| compound | symmetry | case | functional | remark | result |
|---|---|---|---|---|---|
| Si₄GeC₃ | P4̄3m, no. 215 | Si-site Ga (Ga(Si)), 25% Ga doping | PBEsol | - | density of states within about 0.4 eV of the Fermi energy 0.236 states/eV per atom |
| PtCoFe6 | R-3m | neutral Fe vacancy (next to 3 Co, 10 Fe and 1 Pt), 32-atom cell | r²SCAN | - | density of states within about 0.4 eV of the Fermi energy 0.464 states/eV per atom; degree of spin polarisation around EF -46.49 %; net spin magnetisation per cell 73.27 μ_B; maximum spin magnetic moment on a single atom 2.999 μ_B |
| L10 PtPd | P4/mmm | neutral Pd-on-Pt antisite, under -0.5% of biaxial strain in the (001) plane, 32-atom cell | PBEsol | doubtful | density of states within about 0.4 eV of the Fermi energy 1.505 states/eV per atom |
| LaCu₂Si₂ | I4/mmm, no. 139 | - | r²SCAN | - | density of states within about 0.4 eV of the Fermi energy 0.257 states/eV per atom |
| Au | Fm-3m | - | revPBE+D3(BJ) | doubtful | density of states within about 0.4 eV of the Fermi energy 0.258 states/eV per atom |
| AuCu₂Sn₃ | C2/m, no. 12 | - | LDA | - | density of states within about 0.4 eV of the Fermi energy 0.343 states/eV per atom |
| TiFe | Pm-3m | - | r²SCAN | - | density of states within about 0.4 eV of the Fermi energy 0.260 states/eV per atom |
| Ta₃W₄ | R3, no. 146 | neutral vacancy on the W sublattice (V(W)) (site 2 of 2), 35 atoms/cell | r²SCAN | - | density of states within about 0.4 eV of the Fermi energy 0.654 states/eV per atom |
| TaNb2CN2 | P-6m2 | neutral Nb-on-Ta antisite, under +1.5% of biaxial strain in the (0001) plane (on the ordered crystal's own axes), 24-atom cell | optB88-vdW | - | density of states within about 0.4 eV of the Fermi energy 0.399 states/eV per atom |
| Pt2GeSi | Pm | Sb substituting for Ge (site 4 of 4), 1 in 8 | LDA | - | density of states within about 0.4 eV of the Fermi energy 0.305 states/eV per atom |
| D023 hafnium trialuminide | - | Hf-site Ta (Ta(Hf)), 25% Ta doping | PBE | - | density of states within about 0.4 eV of the Fermi energy 0.323 states/eV per atom |
| A15 Nb₃Pb | Pm3̄n, no. 223 | neutral H in an interstitial position (Hᵢ), 32 atoms/cell | r²SCAN | - | density of states within about 0.4 eV of the Fermi energy 1.006 states/eV per atom |